Computed values

At the DFT-HSE06 level, chalcopyrite cadmium silicon phosphide shows a theoretical band gap of 2.02 eV. Experiment gives CdSiP2 (I-42d) a band gap of 2.2 eV (chalcopyrite, 298 K).
According to DFT-r2SCAN, Pb3SnO8 in Immm has a magnetic moment of 0.00 μB/atom.
According to r2SCANh, CsSrSiO3(OH) in P21 has an enthalpy of formation of -2.46 eV/atom.
At the DFT-r2SCAN level, PbGeTeO6 in P312 shows a r2SCAN high-frequency relative permittivity of 4.07.